Ir on Al's site in CuAu-ordered GaAlAs2 (P-4m2) (an ordered alloy) was studied in DFT-r2SCAN, where its Bader charge of the Ir atom (defect charge +2) equals -0.21 e, its Bader charge of the Ir atom (defect charge +1) equals -0.22 e and its Bader charge of the Ir atom (defect charge -2) equals -0.38 e.